Calculated properties

Formula	Symmetry	System	Method	Remark	Si 2p initial-state CLS (binding-energy scale, perfect-crystal reference) of one atom at a distance of 3.2 Å from the defect centre [eV]	Si 2p initial-state CLS (binding-energy scale, perfect-crystal reference) of one atom at a distance of 3.3 Å from the defect centre [eV]	Initial-state N 1s core-level binding-energy shift relative to the perfect crystal (single atom 3.3 Å from the defect center, lower value of the 2 inequivalent sites at that distance) [eV]	Initial-state N 1s core-level binding energy shift relative to the pristine crystal for an atom 3.3 Å from the defect center (higher value of 2 inequivalent site types at that distance) [eV]
beta-trisilicon tetranitride	#176	P_Si-Hᵢ associate, charge 0	DFT-r2SCAN	such values missed their lab check	-0.29	-0.30	-0.02	0.09